When C substituting for O near the a-SiO2/a-InGaZnO4 interface (2.2 Å into the amorphous InGaZnO4 from interface 2) is calculated with HISS (remark: one site in one model; one charge is only metastable; includes a wider rearrangement of the stack; an unsure charge correction; the same calculation in HSE06 missed its lab check), the Et − Ev (+4/+3), a-InGaZnO4 is 5.48 eV.